First-principles data

| Formula | Symmetry | Case | Method | Remark | Result |
|---|---|---|---|---|---|
| Ti solute at the bcc Mo Σ3 (110) twist boundary | - | 1.19 solute atoms per nm² | RPBE | the same calculation in r2SCAN missed its lab check; the solute's site lies off the boundary plane | minimum segregation energy over all sites, relative to the most stable bulk Mo site (negative if bound) 0.12 eV |
| the gas-phase reaction Pb(OMe)2 → PbH(OMe) + HCHO | - | - | ωB97M-V//PBE0-D3(BJ) in PySCF | not checked against measurements | ΔrH(298 K) 142.0 kJ/mol |
| gas-phase dissociative electron attachment e⁻ + HfCl3(SMe) → HfCl2(SMe)⁻ + Cl | - | - | ωB97M-V//ωB97X-D3(BJ) | not checked against measurements; a ground state's spin is unsure | thermochemical reaction threshold ΔE(0 K) 4.20 eV |
| wurtzite Al$_{0.67}$Sc$_{0.33}$N in which Ti replaces 2.08% of the cations and C replaces 2.08% of the anions | - | stress-free, one quasi-random Al31Sc16TiCN47 cell | DFT-LDA | not checked against measurements | unit-cell parameter a 3.258 Å; lattice constant c 4.897 Å |
| substitutional N at the O site in low-density amorphous InGaZnO$_4$ (ρ = 5.53 g/cm³) | - | at an O site originally bonded to Zn at 1.96 Å, In at 2.05 Å, In at 2.07 Å | HSE06 hybrid DFT | a learned potential made the glass; not checked against measurements, and a related check on crystals missed; one site in one model; includes a lasting rearrangement of the glass | transition level ε(+/-) measured from the VBM 1.30 eV |
| a-SiOₓ (x = 1.75, Si$_{40}$O$_{70}$ model) | - | reaction Si-Si + H2O → Si-OH + H-Si of one molecule with one Si-Si bond, at one 2.32 Å bond picked for a low transition state and as typical, with the attacked Si bonded to 3 O and 1 Si, and the leaving Si to 3 O and 1 Si at angles of 103°, 111° and 119° to the bond | r2SCAN+rVV10 | the glass is a bond-switching model | ZPE correction to the energy of the reactant complex (relative to the isolated molecule and pristine glass) 0.08 eV |
| gaseous FeCpI(CO)2 | - | - | PBE0-D3(BJ) | - | dipole moment 5.32 D; highest occupied molecular orbital eigenvalue, ε$_{HOMO}$ -6.31 eV; theoretical ΔE$_{HOMO}$-LUMO 4.51 eV; zero-point energy (ZPE) 274.1 kJ/mol; standard molar entropy S°_m(298 K) 439 J/(mol K); harmonic frequency of the strongest IR band 2122 cm-1 |
| clean (111) surface of copper | - | reaction [C2H5O]* + Hf(NEtMe)4 → NEtMe* + [C2H5O]Hf(NEtMe)3 (Hf(NEtMe)4 = tetrakis(ethylmethylamido)hafnium) at a full inhibitor layer of ethanol (bound by EtOH → C2H5O* + ½ H2; 4.7 per nm²), 1.48 nm² cell, gas at 10 Pa | transition-state theory on r2SCAN+rVV10 | not checked against measurements; a surface atom is drawn up, over an unknown barrier; with estimated vibrations | −k$_B$ d ln k$_{des}$/d(1/T) of the gaseous product at 250 °C 0.86 eV; lg(A/s⁻¹), desorption of the gaseous product, T = 250 °C 19.0; log10 of the first-order rate constant for desorption of the gaseous product in s⁻¹ at 250 °C 10.7 |
| CH$_2$NH(ads) on PtSi(011) (b < a < c setting) with outermost Si layer | - | - | detailed balance with unit sticking on RPBE//rev-vdW-DF2 | the same calculation in rev-vdW-DF2 missed its lab check on binding energies | log10 of the desorption rate constant in s⁻¹ at 200 °C 2.4; log10 of the desorption rate constant in s⁻¹ at 300 °C 4.9; log10 of the desorption rate constant in s⁻¹ at 400 °C 6.7 |
| C$_2$H$_5$* → CH$_3$CH* + H* on Al/Co-terminated CoAl(110) | - | - | r2SCAN+rVV10//rev-vdW-DF2 | the same calculation in rev-vdW-DF2 missed its lab check; the slab's lower magnetic state isn't used | activation barrier relative to the adsorbed reactant 0.31 eV |
| the aqueous cleavage of the Si-N bond of Si(NH2)2F-NHSiH3 (a cluster model of silicon nitride) by NH2O⁻ | - | 3 further explicit waters, etchant at 1 mol/L, an alternative to the lowest path found, associative path | r2SCAN-D4/SMD//B3LYP-D4 | this method missed its lab check; ωB97M-V's Si-N barriers are far below those from measured etch rates | ΔG‡ at 25 °C (maximum rise in G from the reactants or any prior minimum) 73.3 kJ/mol |
| hydroxylated monoclinic ZrO$_2$ ($\bar{1}$11) surface with a bridging OH density of 4.5 nm⁻² | - | (ethylcyclopentadienyl)(pyrrolyl)ruthenium adsorbed, 1.33 nm² cell, gas at 10 Pa | transition-state theory on optB88-vdW//r2SCAN+rVV10 | not checked against measurements | log10 θ$_{mol}$,eq (fractional, non-reactive) at 250 °C -0.1 |
| gas-phase dissociative electron attachment e⁻ + SiMe3Br → SiMe3⁻ + Br | - | - | PBE0-D3(BJ)//ωB97X-D3(BJ) | not checked against measurements | thermochemical reaction threshold ΔE(0 K) 3.54 eV |
| cubic SiC | F$\bar{4}$3m | C-site P at the (111) ESF, charge +1 | HSE06 on r2SCAN geometries | not checked against measurements | dopant segregation energy at the site closest to the fault plane, taken from the side of the polar fault with the lower dopant energy, negative values meaning segregation is favored 0.084 eV; minimum segregation energy over sites near the planar fault, for the side of the polar fault on which the defect has the lower energy, negative if bound to the fault 0.038 eV |
| unsupported (001) nanosheet comprising 6 cationic layers of t-HfO$_2$ (P42/nmc) | - | indexed on a 3.6 × 3.6 × 5.2 Å cell, with 2 NH3 taken up on each face per 25 Å² cell | r2SCAN+rVV10 | not checked against measurements; it may have no barrier to the lower form; only metastable | distance between cation planes 1 and 2, counting inward from the surface (average of top and bottom faces) 2.589 Å; distance between cation planes 2 and 3, counting inward from the surface (average of top and bottom faces) 2.594 Å; distance between cation planes 3 and 4, counting inward from the surface (average of top and bottom faces) 2.589 Å |
| Ga2In≡As• dangling-bond center near the Al$_2$O$_3$/In$_{0.5}$Ga$_{0.5}$As(110) interface | - | 0.6 Å into the In0.5Ga0.5As from interface 1, the upper (110) face of In0.5Ga0.5As against Al2O3 | HISS | one site in one model; shallow levels aren't counted; the defect moves or rebonds away from this site; a charge may be bound only by the small cell | q(E$_F$ = E$_{VBM}$), In$_{0.5}$Ga$_{0.5}$As 0.00 e; stable charge state for the Fermi level at the In$_{0.5}$Ga$_{0.5}$As conduction band minimum -1 e |
| gas-phase dissociative electron attachment e⁻ + WCp2H2 → WCp2H + H⁻ | - | - | ωB97M-V//ωB97X-D3(BJ) | not checked against measurements | thermochemical reaction threshold ΔE(0 K) 2.31 eV |
| graphite(0001) | - | one impact of a neutral 5 eV Ar atom, incident at 45° from the normal, on a line that passes 1.42 Å from C at the top and 0.43 Å from C at the top, slab at 0 K, at the moment of the greatest force on the projectile | r2SCAN meta-GGA | not checked against measurements; one trajectory, not a mean | potential energy U, with U = 0 for the slab at rest and the projectile infinitely far away 1.75 eV |
| one W adatom on unsupported monolayer 1H-MoS$_2$ with both S sites of one vertical column occupied by O | - | at the transition state for passing through | r2SCAN+rVV10 | - | closest W–Mo distance 2.52 Å; energy required to deform the sheet 8.45 eV |
| an isolated pair of neutral As and Kr atoms | - | lowest electronic state found, relative to the separate atoms | scalar-relativistic Hartree-Fock | not checked against measurements | E$_{int}$ at R = 0.3 Å 7710.7 eV; E$_{int}$ at R = 0.35 Å 5176.6 eV; E$_{int}$ at R = 0.4 Å 3629.6 eV; E$_{int}$ at R = 0.45 Å 2586.2 eV; E$_{int}$ at R = 0.5 Å 1897.0 eV; E$_{int}$ at R = 0.6 Å 1085.2 eV |
| wurtzite AlN | P6$_3$mc | Mg–vacancy complex (Mg$_\text{Al}$–v$_\text{N}$), charge 0 | r2SCAN meta-GGA | the vacancy's electrons may be shared out unevenly | mean QTAIM charge q(N) of 2 atoms 3.7 Å from the centre of the defect -2.40 e; mean QTAIM charge q(Al) of 2 atoms 3.7 Å from the centre of the defect 2.40 e |
| α-cristobalite SiO$_2$(101) surface with 2.4 OSi(CH3)3 and 2.4 OH groups per nm² | - | Hf atom (bonded to 4 F, and to O of the surface) of intact adsorbed HfF4, coverage 0.61 per nm² | r2SCAN on r2SCAN+rVV10 geometries | one of several forms of this termination | ground-state QTAIM charge of Hf 2.72 e; Bader charge of Hf with the core hole (hole charge included) 2.98 e; Bader electron gain ΔN of the adsorbate in response to core ionization (overestimates the transferred charge) 0.19 |
| Si | Fd-3m | cleavage through a sheet of S on Si sites in the (111) plane, 1.95 S per nm² or 1 per 4 primitive cells of the plane, neutral cell, cut between atomic planes 2.36 Å apart | PBEsol on rescaled r2SCAN geometries | not checked against measurements; may depend on the slab's thickness; less certain, as the guest may lift the face's reconstruction | segregation energy per S atom from the bulk to the relaxed fracture surface (negative for an embrittler) -1.89 eV; relative shift of the relaxed separation work from the pure-crystal value -20.9 %; relaxed W$_{sep}$ (total for the two surfaces) 2.24 J m⁻² |
| β-Ga2O3 | C2/m | C on O's site, charge -2, at a 4-fold site of O, Cs symmetry, atom: the defect's C, with 4 Ga as neighbours | r2SCAN meta-GGA | - | largest wavenumber from the one-atom partial Hessian (rest of the lattice frozen) 884 cm-1; Einstein-oscillator wavenumber ν̃_E for one atom vibrating along its second-stiffest axis in an otherwise rigid lattice 721 cm-1; lowest principal Einstein frequency of the atom with the rest of the lattice held fixed 662 cm-1 |